First-principles data

Crystal	Symmetry	Case	Functional	Remark	Surface energy [J/m²]
tetragonal Fe<sub>5</sub>B<sub>3</sub>	I4/mcm, tetragonal	(001) slab	DFT (r2SCAN)	-	2.56
monoclinic V(AsO<sub>3</sub>)(O<sub>2</sub>)	Cc, monoclinic	(100) slab	DFT (r2SCAN)	may be polar	0.18
tetragonal Ni<sub>2</sub>Pd<sub>4</sub>Ag	I4/mmm, tetragonal	(105) slab	DFT (r2SCAN)	-	1.53
trigonal Cs<sub>3</sub>Sb<sub>2</sub>Br<sub>6</sub>Cl<sub>3</sub>	P-3m1, trigonal	(01-11) slab	r2SCAN+rVV10	-	0.19
rhombohedral V<sub>2</sub>Mn<sub>2</sub>C<sub>3</sub>	R-3m, rhombohedral	(10-17) slab	DFT-PBEsol	-	1.90
alpha-MnMoO4-type CrVO4	C2/m	(001) surface	r2SCAN+U	-	0.89
Cu2Sb-type MnAlGe	P4/nmm	(110) surface	DFT (r2SCAN)	-	1.27
tetragonal Th<sub>3</sub>IrO<sub>4</sub>H<sub>4</sub>	P4/mmm, tetragonal	(103) slab	r2SCAN+rVV10	-	1.19
Ti2NiB3	Pmmm	(109) surface, no spin	DFT (r2SCAN)	-	2.96
rhombohedral Al<sub>3</sub>O<sub>3</sub>N	R-3m, rhombohedral	(11-23) slab	DFT (r2SCAN)	-	2.29
monoclinic KNaHgSn	P2<sub>1</sub>/m, monoclinic	(100) slab	r2SCAN+rVV10	-	0.35
Zr3V2CrAs3	I4/mmm	(114) surface	DFT-PBEsol	-	1.74
cubic Co<sub>2</sub>FeSi	Fm-3m, cubic	(110) slab	r2SCAN+rVV10	-	2.62
rhombohedral Al<sub>6</sub>TeO<sub>12</sub>	R-3, rhombohedral	(0001) slab	DFT (r2SCAN)	-	1.54
TiTaS6	P-1	(10-1) surface	DFT (r2SCAN)	-	0.21
monoclinic Zr<sub>4</sub>V<sub>3</sub>CrAs<sub>4</sub>	P2<sub>1</sub>/m, monoclinic	(10-2) slab	DFT (r2SCAN)	-	1.88